formula & symmetry & case & method & remark & result \\
\hline
V_O + H near the interface of m-HfO2(001) on amorphous SiO2 & - & d = 1.5 Å from interface 1 into m-HfO2 & HSE06 hybrid DFT & one site in one model; the passivant doesn't stay bonded at the defect; the defect moves or rebonds away from this site; its depth differs with its charge & net spin moment (charge state +3) 0.00 μB; length of the H atom's shortest bond, to O (charge state +3) 0.966 Å; intrinsic atomic orbital (IAO) charge of the H atom (charge state +3) 0.43 e \\
diamond cubic Si & Fd-3m & interstitial Cu, charge 0, spin 1/2, about Td symmetry, nucleus: Si with 4 Si at 2.36 Å, 7.09 Å from the atom with the most spin, mean of 12 alike & HSE06 hybrid DFT & probably depends on the cell's size & net spin on the atom (in its Voronoi cell) 0.004 electrons \\
cubic Sc2O3 & Ia-3 & vacancy of O, net spin 0 μB at charge +2 and 1 μB at charge +1 & r2SCAN meta-GGA & such barriers missed their lab check, and real ones can be far lower & classical capture barrier from the configuration-coordinate curves (electron capture at charge +2) 0.15 eV; Marcus capture barrier (electron capture at charge +2) 0.13 eV; classical capture barrier from the configuration-coordinate curves (hole capture at charge +1) 0.67 eV; Marcus capture barrier (hole capture at charge +1) 0.61 eV \\
alpha-quartz silicon(IV) oxide & - & P atom occupying a Si lattice site adjacent to a C atom occupying an O lattice site, net magnetization 1 μB (q = 0), 0 μB (q = -1) & HSE06 hybrid DFT & - & mass-weighted displacement ΔQ between the charge states (0/-1) 1.88 amu^½ Å; largest displacement of an atom between the charge states (0/-1) 0.18 Å \\
the reaction BH2OC(CH3)(CHC(CH3)(O))* → acac* + BH2* on Mo(111) & - & acac: acetylacetonate & r2SCAN+rVV10//rev-vdW-DF2 & the same calculation in rev-vdW-DF2 missed its lab check; a lower, chelated state may have been missed & activation barrier from the adsorbed reactant 0.33 eV \\
P42/nmc-phase HfO2 whose cation sites are 6.25% Gd and whose anion sites are 3.12% F & - & zero stress, one Hf30Gd2O62F2 special quasirandom structure (SQS) & r2SCAN+rVV10 & - & mean Bader charge of Gd 2.23 e \\
alpha-aluminum(III) oxide & R-3c & Pd atom occupying an Al lattice site, charge -2, spin 1/2, about C1 symmetry, nucleus: O with 3 Al at 1.78 to 1.89 Å and 1 Pd at 2.07 Å, 2.07 Å from the atom with the most spin & r2SCAN on HSE06 geometries & - & quadrupole coupling eQVzz/h of ¹⁷O 1.49 MHz; net spin on the atom (in its Voronoi cell) 0.074 electrons \\
C & Fd-3m & B on C's site next to O on C's site, charge 0, spin 1/2, about Cs symmetry, nucleus: O with 2 C at 1.48 Å and 1 B at 1.58 Å, part of the defect, 2.1 Å from the atom with the most spin & PBEsol on HSE06 geometries & - & isotropic ¹⁷O hyperfine coupling a -190 MHz; axial ¹⁷O hyperfine coupling b (A∥ = a + 2b) -13.1 MHz; quadrupole coupling eQVzz/h of ¹⁷O 10.8 MHz; net spin on the atom (in its Voronoi cell) 0.096 electrons \\
otherwise H-passivated Ge(001)-2×1 surface & - & reaction Si(SiH3)4(g) → Si(SiH3)3* + SiH3* (dissociative adsorption) at the two atoms of one dimer (bare Ge and bare Ge), 2.56 nm² supercell & HSE06-D3(BJ)//r2SCAN+rVV10 with a ωB97M-V cluster correction & r2SCAN+rVV10 missed its lab check on barriers; a lower path may exist & activation barrier (from the adsorbed state) 1.11 eV; transition-state energy (relative to the separated reactants) 0.31 eV; reverse barrier 2.91 eV; overall barrier (largest rise from any state to a later one) 1.11 eV \\
reaction Ru(C6H6)(tmm)* → Ru(tmm)* + C6H6* on Ru(0001) precovered with 3.1 tmm per nm² & - & 1.59 nm² cell, tmm: trimethylenemethane & r2SCAN+rVV10//rev-vdW-DF2 & the same calculation in rev-vdW-DF2 missed its lab check on clean surfaces' barriers; no saddle, and the path may rise further & energy of the proposed path's top above the adsorbed reactant 4.52 eV; energy of the proposed path's top relative to the gas-phase reactant 3.88 eV \\
monoclinic zirconium(IV) oxide & - & Nb atom occupying a Zr lattice site adjacent to a Ga atom occupying a Zr lattice site, charge -1, spin 1/2, about C1 symmetry, nucleus: Nb with 7 O at 1.99 to 2.28 Å, part of the defect and with the most spin & DD-PBE0 on HSE06 geometries & - & net spin on the atom (in its Voronoi cell) 0.755 electrons \\
amorphous indium gallium zinc oxide with an atomic ratio of In:Ga:Zn = 10:1:1 & - & O atom (neighbours Zn at 2.05 Å (which has 4 O), In at 2.21 Å (5 O), In at 2.22 Å (5 O), In at 2.27 Å (5 O); 1.64 Å from the defect) at an O vacancy (charge +2; the missing O was bonded to 2 In and 1 Zn; nearest metals Zn at 1.9 Å, In at 2.2 Å, In at 2.3 Å, In at 3.2 Å and In at 3.5 Å) & HSE06 on r2SCAN geometries & such values missed their lab check; a learned potential made the glass & quadrupole coupling C_Q of ¹⁷O -2.23 MHz; field-gradient asymmetry η 0.52 \\
hydroxylated (-111) face of monoclinic-phase HfO2 bearing 2.3 terminal and 2.3 bridging OH groups per square nanometer & - & Cl atom (bonded to Al, and to Hf of the surface) of intact adsorbed AlMeCl2, adsorbed at a surface density of 0.76 × 10¹⁴ per cm² & r2SCAN+rVV10 & a bond of the surface opens & bond length Cl-Al 2.34 Å; bond length Cl-Hf (to the surface) 2.58 Å; height above the adsorbate-free surface's top heavy atom 1.0 Å \\
TiC & Fm-3m & O migration by the interstitial mechanism, at rest O takes a site of C and pushes that atom out, under 1 bar of O2, as if the solution stayed dilute and no compound formed & RPBE + harmonic transition-state theory on rescaled r2SCAN geometries and vibrations & not checked against measurements; a lower path may have been missed; beyond the dilute limit, so only a formal value & log10 of the permeability in atoms/(m s) (100 °C) -29.0; log10 of the permeability in atoms/(m s) (400 °C) -8.4; log10 of the permeability in atoms/(m s) (800 °C) 1.3 \\
Cl2 on the bare In0.5Ga0.5As(110) surface & - & coverage 0.69 per nm², reacted: split into Cl (on In) and Cl (on As), 1 Cl-Cl bond opened & HSE06-D3//r2SCAN+rVV10 & the same calculation in r2SCAN+rVV10 missed its lab check; the alloy is an ordered stand-in; other products may be lower & reactive adsorption energy from the gas (negative if exothermic) -3.39 eV \\
α-germanium(II) selenide & - & Bi atom occupying a Se lattice site, Δμ_i = 0 for all elements, relative to the elemental phases & HSE06 hybrid DFT & not checked against measurements & formation energy with Fermi level in mid gap 1.73 eV; most stable charge with Fermi level in mid gap -1 e; formation energy with Fermi level at valence band top (charge +1) 1.77 eV; formation energy with Fermi level at valence band top (charge 0) 2.00 eV; formation energy with Fermi level at valence band top (charge -1) 2.42 eV \\
bare W(110) slab & - & O atom (in OH; bonded to H, and to 3 W of the surface) of the adsorbed product of the step H2O → OH* + H* (H2O dissociates at a bond to H), adsorbed at a surface density of 0.88 × 10¹⁴ per cm² & r2SCAN ΔSCF on r2SCAN+rVV10 geometries & not checked against measurements; the product may have lower forms & core-level O 1s binding-energy shift (relative to O bonded to 2 H in gaseous H2O, after adding the adsorbate-free surface's work function) -2.30 eV; initial-state part of the O 1s shift (relative to O bonded to 2 H in gaseous H2O, after adding the adsorbate-free surface's work function) 2.66 eV; final-state (screening) part of the O 1s shift (relative to O bonded to 2 H in gaseous H2O, after adding the adsorbate-free surface's work function) -4.96 eV \\
[WF3(OH)(H2O)2](aq) & - & geometry: octahedral, multiplicity: 3 & B3LYP-D4/C-PCM with no outer waters & - & O-H bond length of the most positive H 0.973 Å; zero-point energy 179.4 kJ/mol; coordination number of W 6 \\
SiH3CH3* → SiH2CH3* + H* on Cl-precovered, Si-terminated NbSi2(10-12) (9.1 Cl/nm²) & - & supercell area of 1.53 nm² & r2SCAN+rVV10//rev-vdW-DF2 & the same calculation in rev-vdW-DF2 missed its lab check on clean surfaces' barriers; the surface itself rearranges; an adsorbed state may be short-lived; the layer has a lower arrangement that the search missed; the layer rearranges into a higher form than its reference, and a lower one may exist; the search may have missed a lower arrangement of the layer; may include a further rebuilding of the surface; the barrier may be far too high, as the top wasn't joined to the reactant; getting through the layer probably has a higher barrier; no saddle, as the path falls straight to the products & energy of the proposed path's top above the adsorbed reactant 0.52 eV \\
the aqueous cleavage of the Si-As bond of SiF3-AsH2 (a cluster model of arsenic-doped silicon) by HF & - & 3 further explicit waters, etchant at 1 mol/L, associative path & ωB97M-V/C-PCM//B3LYP-D4 & this method missed its lab check; a structure keeps a stray imaginary mode & Gibbs energy of the product complex relative to the separated reactants (25 °C) -67.1 kJ/mol \\
rhombohedral lanthanum aluminium oxide & R-3c & interstitial Pd & HSE06 hybrid DFT & - & distance from the Pd atom to its nearest neighbour, O (charge +2) 1.97 Å; distance from the Pd atom to its nearest neighbour, O (charge +1) 2.09 Å; distance from the Pd atom to its nearest neighbour, O (charge 0) 2.10 Å \\
Mn on a grain-boundary Al site in L12 Al3Sc (Σ11 symmetric tilt, plane (113), axis [1-10]) & - & Al substitutional site, 2.6 Å off the boundary plane, 1 solute/1.11 nm² & r2SCAN meta-GGA & not checked against measurements & segregation energy from a substitutional site in bulk Al3Sc (negative if bound) 0.10 eV \\
wurtzite-phase Zn0.67Mg0.33O (0001) layer between two grounded Ni-terminated NiAl (001) contacts & - & single-domain ordered alloy film of 8 cation planes, less abundant cation in zigzag chains, atomically sharp contacts to CsCl-type NiAl strained to the film & PBEsol with a finer k-mesh on r2SCAN+rVV10 geometries & the same calculation in HSE06 missed its lab check; a band edge is near the Fermi level in r2SCAN+rVV10, so carriers may spill into the film & electron barrier (interface that the polarization points away from) -0.22 eV; electron barrier (interface that the polarization points toward) 0.18 eV; hole barrier (interface that the polarization points away from) 1.84 eV; hole barrier (interface that the polarization points toward) 1.43 eV \\
fluorinated C-type In2O3(111) with 3.4 bridging F per nm² & - & recoil ejection of InF from the surface, E_kick = 12.94 eV away from the surface along its normal, on InF as a whole incl. bridging ligands, single run, 3 In-O, 2 In-F and 2 F-In anchoring bonds, In 1.50 Å below the topmost atom, 1.78 nm² cell, 0 K, fragment tracked as kicked atoms with attached ligands, dissociated ones removed & r2SCAN molecular dynamics & - & kinetic energy of the departing fragment along the normal (at 13.62 fs) 11.22 eV; kinetic energy of the departing fragment along the normal (at 25.08 fs) 8.92 eV; kinetic energy of the departing fragment along the normal (at 40.47 fs) 6.54 eV; kinetic energy of the departing fragment along the normal (at 57.73 fs) 4.57 eV; kinetic energy of the departing fragment along the normal (at 80.47 fs) 2.82 eV; kinetic energy of the departing fragment along the normal (at 107.47 fs) 2.22 eV \\